{"compound": "Re-doped Σ3(110) twist grain boundary in bcc molybdenum", "system": "1 solute atom per 0.84 nm²", "method": "r2SCAN", "remark": "not checked against measurements", "segregation energy to the free surface, referenced to a substitutional solute in bulk Mo, most favourable site on either fracture surface (negative favours segregation) [eV]": -0.01}